DFT results

Tl₂SiP₂ in Ibam by r2SCAN+rVV10 → calculated band gap Eg 0.00 eV
Re₃Ir in P6₃/mmc by r2SCAN meta-GGA → net magnetic moment μ 0.00 μ_B/atom